DFT results

DFT (r2SCAN) gives CrAg₂F₈ (P2₁/c, monoclinic) a ΔHf of -1.95 eV/atom. DFT (r2SCAN) predicts that lithium metagermanate (Li₂GeO₃) (Cmc2₁, orthorhombic) has a self-trapped hole level depth of 2.36 eV and a STH binding energy of 0.90 eV.